{"formula": "amorphous B70Ca30 oxynitride with 49% N", "xc": "r2SCAN with HSE06's shift", "remark": "a learned potential made the glass", "calculated band gap energy by the Tauc method [eV]": 4.59, "n at 633 nm": 1.804}
{"formula": "non-crystalline Sn0.5Ge0.3W0.2O2.2", "xc": "r2SCAN+rVV10", "remark": "a learned potential made the glass", "density [g/cc]": 5.481, "tensile modulus [GPa]": 64.2, "average number of nearest neighbors per cation": 5.06, "mean bond distance [Å]": 1.933, "ΔE_f [eV atom⁻¹]": -1.80}